Calculated properties

crystal; symmetry; system; functional; remark; result
NH₃ precursor or reactant on an unpassivated monoclinic HfO₂(-111) surface; -; coverage 0.76 per nm², intact; RPBE-D3//r²SCAN+rVV10; -; E_slab+ads − E_slab − E_ads,free -1.21 eV
gaseous W(NH2)3; -; name: triamidotungsten; B2GP-PLYP-D3(BJ)//ωB97X-D3(BJ); "not checked against measurements; spin-contaminated"; "vertical electron affinity 0.19 eV; AEA 0.24 eV; E(neutral) − E(anion) at the anion's equilibrium geometry 0.22 eV"
amorphous In-Zn oxide (In:Zn = 1:1); -; O atom (bonded to 3 In and 1 Zn at 1.90 to 2.32 Å), defect-free, quenched sample 2; LAK on r²SCAN geometries; "such values missed their lab check; a learned potential made the glass"; ¹⁷O NMR quadrupolar coupling parameter C_Q 1.38 MHz
CO on the (111) surface of platinum; -; -; rev-vdW-DF2; this method missed its lab check; "chemisorption or physisorption energy (negative if bound) -1.92 eV; formation energy E_f with respect to gaseous CH₄, H₂O and H₂ 0.83 eV"
α-cristobalite SiO2(101) with 4.9 single silanols per nm²; -; "etch step (*O)2SnF2 + HF(g) → (*O)SnF3···*OH (HF adding across the Sn-O back bond; once the site has reacted with 1 HF; Sn in place of the reacting Si atom; the site also has a dative bond to *OH), 1.63 nm² cell"; r²SCAN+rVV10; -; "Sn-F distance at the transition state (a bond that the reaction forms) 2.16 Å; O-H distance at the transition state (a bond that the reaction forms) 1.26 Å; scissile F–H bond length in the transition structure 1.12 angstrom; lower limit of the transition-state imaginary vibrational frequency 416 cm-1"
polar o-phase (Pca21) Hf₀.₅Zr₀.₅O₂ (001) film with 6 layers of metal ions and vacuum on both sides; -; polar axis c, Hf and Zr in alternate planes, with 1 × (Cl⁻ added on the positive face and H⁺ added on the negative face) per 26 Å² cell; HSE06 on r²SCAN+rVV10 geometries; not checked against measurements; "γ_surf (mean of both faces, relative to the crystal and free HCl at 0 K) 1.10 J m-2; energy with respect to the bulk monoclinic (P21/c) phase and isolated HCl at 0 K 369.3 meV per cation; E_rel of the parent crystal (reference: bulk monoclinic P21/c) 67.1 meV per cation"
cubic CdSe; #216; shifted (110) APB, after sliding sideways from the ideal structure; r2SCAN meta-GGA; not checked against measurements; planar fault energy 305 mJ/m²
glassy InGaZnO₄; -; O atom (neighbours Ga at 1.90 Å (which has 6 O), In at 2.03 Å (4 O), In at 2.09 Å (6 O)), defect-free, quenched sample 4, 1 eV broadening, energy scale calibrated to ZnO's measured peak; r²SCAN with a full core hole; "not checked against measurements; a learned potential made the glass"; "O K-edge absorption cross section at the 1st of 3 peaks 0.66 Mb; O K-edge absorption cross section at the 2nd of 3 peaks 0.90 Mb; σ_peak (O K-edge XAS, peak 3 of 3) 0.80 Mb"
wurtzite GaN; P63mc; In on Ga's site next to a vacancy of N, net spin 1 μB at charge +2 and 0 μB at charge +1; HSE06 hybrid DFT; -; "ΔQ in the one-dimensional configuration coordinate diagram (+2/+1) 3.33 amu^½ Å; maximum atomic displacement between charge states +2 and +1 0.19 angstrom"
amorphous In-Ga-O with In:Ga = 3:1; -; "In atom (bonded to 6 O; 3.73 Å from the defect) at interstitial H (charge +1; as a hydroxyl; nearest metals In at 2.4 Å, Ga at 2.6 Å, In at 2.7 Å, In at 2.9 Å and Ga at 3.2 Å)"; r2SCAN meta-GGA; "such values missed their lab check, which had only other elements; a learned potential made the glass"; "C_Q(¹¹⁵In) -239 MHz; ηQ 0.51"
AlN(0001) with a mixed 3:1 NH₂:NH₃ termination, one group on every top Al atom; -; acetylacetone (enol) adsorbed, 1.00 nm² cell; transition-state theory on HSE06-D3(BJ)//r²SCAN+rVV10; "not checked against measurements; the polar slab has an unscreened field"; "Arrhenius activation energy for molecular desorption (250 °C) 0.47 eV; base-10 logarithm of the rate constant for desorption of the intact molecule in s⁻¹ at 150 °C 11.2; base-10 logarithm of the rate constant for desorption of the intact molecule in s⁻¹ at 250 °C 12.3; base-10 logarithm of the rate constant for desorption of the intact molecule in s⁻¹ at 350 °C 13.0"
atomic Zn adsorbate/Co(0001) system; -; -; detailed balance with unit sticking on rev-vdW-DF2; this method missed its lab check on binding energies; "log10(k_des/s⁻¹) at 200 °C -0.8; log10(k_des/s⁻¹) at 300 °C 1.7; log10(k_des/s⁻¹) at 400 °C 3.4"
Ba2PdP3; P21/c; r2SCAN structure, axes a < b < c; LAK + Boltzmann transport with a constant mean free path; "the same calculation in r2SCAN missed its lab check; without dispersion, so weakly bound layers or chains may lie too far apart; so anisotropic that a polycrystal's value can lie far from the mean"; "apparent charge-carrier density from the modulus of the mean Hall constant at 295 K 3.87 ×10²² cm⁻³; μH/λ at 295 K (mean free path λ in nm) 0.344 cm2/V·s"
noncentrosymmetric orthorhombic Pca2₁ polymorph of Hf₀.₅Zr₀.₅O₂; -; (111) film at 0% biaxial strain, one quasi-random Hf16Zr16O64 cell, uniform polarization reversal with oxygen crossing the cation planes, through Pbcm; HSE06 on r²SCAN+rVV10 geometries; -; computed band gap (at the transition state) 5.66 eV
β-Si3N4(0001) with 6.0 OH and 6.0 NH per nm², carrying the product of Mo(CO)6 → Mo(CO)5* + CO; -; reaction Mo(CO)5* + H2 → Mo(CO)5(H2) (which leaves the surface), 1.50 nm² cell; r²SCAN+rVV10; "the saddle may be that of another motion; the slab has a lower form"; "Mo–H separation at the saddle point for the bond that forms 3.15 angstrom; dTS(Mo–O) of the bond cleaved in the reaction 3.47 angstrom; TS imaginary frequency (lower bound) 124 cm-1; zero-point correction to the activation energy measured from the separated reactants 0.05 eV"
near-interface oxygen vacancy in a-HfO₂/a-InGa₃Zn₂O₈; -; 1.0 Å into the amorphous HfO2 from interface 1, total charge 0, reaction: the O vacancy + H2 → 2 H on its cations; HSE06 hybrid DFT; "one path at one site in one model; the H2 is bound to the site; an end point may not be fully relaxed; more than one step, with one saddle converged; the reactants have a lower arrangement; not checked against measurements"; Ea (forward) 0.10 eV
otherwise clean silicon(001)-2×1, strained by +1.5% in-plane; -; "reaction SiH2* → SiH* + H* (decomposition of an adsorbed fragment; the group's H moves to a surface Si atom that is bonded to its site) bridging neighbouring atoms of two dimers in one row (Si and Si), 2.44 nm² cell"; r²SCAN+rVV10; "a bare dimer is flat rather than buckled in some state; on this stretched face a flat dimer may be lower"; "R(H-Si) in the transition-state geometry, new bond 1.71 angstrom; TS bond length of the Si–H bond that is cleaved 1.82 angstrom; lower limit of the transition-state imaginary frequency 668 cm-1"
4H-SiC; -; Si self-interstitial (Siᵢ), net spin 1 μB at charge +1 and 0 μB at charge 0; DD-r²SCAN + one-dimensional multiphonon theory with HSE06 coupling; "a lower state was found; one charge is never the lowest (negative U); from an extrapolated curve; other routes probably dominate; such values missed their lab check badly, and real capture can be far faster"; hole capture cross-section σp at 300 K via direct multiphonon emission, defect charge q = 0 before capture 5.4e-24 cm²
baddeleyite (ZrO₂); -; substitutional Ti impurity at the Zr site (Ti_{Zr}), charge +2, spin 1, about C1 symmetry, nucleus: O with 3 Zr at 2.06 to 2.14 Å, 4.99 Å from the atom with the most spin; PBEsol on HSE06 geometries; "a lower, rearranged state exists; the sign means little, as η is near 1"; oxygen-17 quadrupole coupling constant (QCC) -1.38 MHz
a free-standing (10-10) film of 4 cation layers cut from wurtzite (P63mc) ZnO; -; bare; r²SCAN+rVV10; not checked against measurements; "average bond length of 3-fold coordinated surface O 1.89 angstrom; avg. Bader charge of surface O (CN = 3) -1.22 e; average bond length of 4-fold coordinated surface O 1.95 angstrom; avg. Bader charge of surface O (CN = 4) -1.25 e"
Al substituting for Zr in amorphous Cu₅₀Zr₅₀; -; mean over sites; r2SCAN meta-GGA; "not checked against measurements; a learned potential made the glass; only 1 site gave a value"; substitutional energy with respect to bulk aluminum and bulk zirconium -0.51 eV
lone Ru ad-atom on Ta(110); -; -; DFT (PBEsol); the same calculation in r2SCAN+rVV10 missed its lab check on metal adatoms; energy change on adsorbing an isolated atom on the surface (negative if bound) -7.766 eV
bare W(110); -; "reaction [C5H14NSi]* + Ta(NtBu)(NMe2)3 → NMe2* + [C5H14NSi]Ta(NtBu)(NMe2)2* (Ta(NtBu)(NMe2)3 = (tert-butylimido)tris(dimethylamido)tantalum) at a full inhibitor layer of (dimethylamino)trimethylsilane (bound by SiMe3(NMe2) → SiC5H14N* + ½ H2; 2.0 per nm²), 1.48 nm² cell, gas at 10 Pa"; transition-state theory on optB88-vdW//r²SCAN+rVV10; "not checked against measurements; from a constrained structure, not a true saddle; the final products' energy is unknown; with estimated vibrations"; "base-10 logarithm of the per-site net rate in s⁻¹ at 150 °C, assuming no competing reactions -28.4; base-10 logarithm of the per-site net rate in s⁻¹ at 250 °C, assuming no competing reactions -24.3; base-10 logarithm of the per-site net rate in s⁻¹ at 350 °C, assuming no competing reactions -21.5"
glassy In₂O₃; -; "O atom (bonded to 4 In; 3.07 Å from the defect) at an O vacancy holding one H (charge -1; as H on metal; the missing O was bonded to 3 In; nearest metals In at 1.4 Å, In at 1.9 Å, In at 2.3 Å, In at 3.1 Å and In at 3.8 Å)"; LAK on r²SCAN geometries; "such values missed their lab check; a learned potential made the glass; metals trap two of the electrons, and in HSE06 such forms are almost never as stable as charge +1"; ¹⁷O NMR quadrupolar coupling parameter C_Q 2.71 MHz
hafnon (HfSiO₄); -; W interstitial defect (Wᵢ); r²SCAN with HSE06 band edges; a lower state may be missing; "maximum stable charge state, q_max 6 e; minimum stable charge state -4 e"
CH₂CCHCCH* dissociation to CHCCHCCH* + H* on Si-terminated PtSi(011) (cell axes ordered b < a < c); -; -; harmonic transition-state theory on RPBE//rev-vdW-DF2; -; "decadic logarithm of the forward rate coefficient in s⁻¹ at 200 °C -3.8; decadic logarithm of the forward rate coefficient in s⁻¹ at 300 °C -0.9; decadic logarithm of the forward rate coefficient in s⁻¹ at 400 °C 1.2; log10 of the reverse rate coefficient in s⁻¹ per surface site at 300 °C, for unit coverages of the reacting species 2.4; reactive sticking coefficient at 300 °C (log10) 0.0"
ZrCo3B2; P6/mmm; r2SCAN structure; HSE06 hybrid DFT; the lattice has imaginary phonons at 295 K in one or more functionals; average Fermi velocity 6.71 ×10⁵ m/s
cubic HfN; #225; Ru diffusion by exchange with a vacancy, on N's site, paired with a vacancy of N; RPBE on r²SCAN geometries; "not checked against measurements; activation energies built on it missed their lab check"; "migration energy for three-dimensional diffusion 2.81 eV; maximum saddle-point energy of the dopant-moving jumps, with the lowest dopant–vacancy pair as zero 1.87 eV"
N(CH₃)₂ on Al/Ni-terminated NiAl(110); -; -; rev-vdW-DF2; -; "shortest N-Al distance (adsorbate N, surface Al) 2.06 angstrom; d_C–H of the adsorbed species 1.10 angstrom; d_C–N of the adsorbed species 1.48 angstrom"
surface reaction HF_ad → F_ad + H_ad on Mo(110) in the presence of 10.7 preadsorbed O per nm²; -; 1.12 nm² cell; harmonic transition-state theory on r²SCAN+rVV10//rev-vdW-DF2; "the same calculation in rev-vdW-DF2 missed its lab check on clean surfaces' barriers; the layer rearranges into a lower form than its reference; the layer has a lower arrangement that the search missed"; log10 of the reverse rate coefficient in s⁻¹ per surface site at 300 °C, for unit coverages of the reacting species -4.5
gas-phase silylation Ni(CH2CHCH2)Cp + Si2H6 → Ni(SiH3)Cp + SiH3CH2CHCH2; -; -; ωB97M-V//ωB97X-D3(BJ); not checked against measurements; H(TS) − H(separated reactants) at 298 K on the triplet (S = 1) surface 87.3 kJ mol⁻¹
TiI₄/hydroxylated anatase TiO₂(001), terminal OH density 4.7 nm⁻²; -; coverage 0.78 per nm², intact; r²SCAN+rVV10; the real surface's reconstruction is left out; "net Bader charge of the adsorbate 0.10 e; vacuum level shift ΔE_vac due to adsorption 0.48 eV"